{"formula": "LuPO4", "sg": "P4/nbm", "xc": "DFT-HSE06", "calculated band gap [eV]": 6.39, "lab value": "LuPO4 (I41/amd): band gap 8.27 eV (approximate value)"}
{"formula": "SnKFBr2", "sg": "P2_1/m", "case": "two-dimensional crystal, 2 layers thick", "xc": "vdW-DF2", "hole mass (harmonic mean over directions) [m_e]": 1.213}
{"formula": "W2SO5", "sg": "P4mm", "xc": "revTPSS", "remark": "doubtful", "mean electron effective mass [electron masses]": 0.27}
{"formula": "Rh2Cr", "case": "thin (001)-oriented layer, approximately 11 Å thick", "xc": "DFT-PBEsol", "net magnetic moment [μB per atom]": 0.54}
{"formula": "YB2C2 (101)", "sg": "I4/mcm", "case": "12.7 Å slab", "xc": "DFT-PBEsol", "work function [eV]": 3.32}
{"formula": "CoLa2Ba", "sg": "R-3m", "xc": "DFT-PBEsol", "volume [Å³ per atom]": 34.7}
{"formula": "CuScCaS2Te", "sg": "Cmcm", "case": "neutral point defect Te(Cu), cell size N_atoms = 36", "xc": "DFT (LDA)", "calculated gap between filled and empty levels [eV]": 0.000}
{"formula": "Zr3MgC2", "sg": "P6_3/mmc", "case": "neutral point defect Zr(i), cell size N_atoms = 36", "xc": "r2SCAN+D3(BJ)", "density of states within about 0.4 eV of the Fermi level [states/eV per atom]": 0.442}
{"formula": "Cd3ZnS3Te", "sg": "R3m", "xc": "PET-MAD-S 1.6 (machine-learned potential)", "formation energy [eV per atom]": -0.76}
{"formula": "GaPdLaN", "sg": "P4/nmm", "xc": "DFT-r2SCAN", "lattice constant a [Å]": 3.930, "lattice constant c [Å]": 9.104}
{"formula": "Sc5Au4In", "sg": "P4/mmm", "case": "(110) surface, 9.5 Å film", "xc": "DFT-r2SCAN", "mean distance to the nearest neighbour [Å]": 2.841, "distance between the film's outermost nuclei [Å]": 7.344, "shortest distance between two atoms [Å]": 2.766}
{"formula": "Ni2PtFe4Mn", "sg": "Cm", "xc": "optPBE-vdW", "density of states within about 0.2 eV of the Fermi level [states/eV per atom]": 1.012, "spin polarisation near the Fermi level [%]": -44.66, "largest spin moment on one atom [μB]": 3.052}
{"formula": "ordered NbAs0.5P0.5", "sg": "C2", "case": "point defect Pb(P) (site 2 of 2), 1/9 substitution", "xc": "DFT-HSE06", "calculated gap between filled and empty levels [eV]": 0.000}
{"formula": "RuFe2Cr12", "sg": "I4/m", "xc": "DFT-r2SCAN", "formation energy [eV per atom]": 0.32}
{"formula": "InSiTe3", "case": "neutral In-on-Si antisite in a sheet, 30-atom cell", "xc": "vdW-DF3-opt2", "work function [eV]": 5.49}
{"formula": "AlCoRh2", "case": "thin (11-20)-oriented layer, ≈8 Å thick, Al → Pt substitution at the outermost Al sites", "xc": "DFT-HSE06", "net magnetic moment [μB per atom]": 0.85}